Computed values

- Mg2SiO4 (magnesium orthosilicate) in Fd-3m, (110) surface plane, top layer a half layer of MgO2, then MgSiO2, from the bulk band edges: hybrid DFT (HSE06) ionization potential 7.1 eV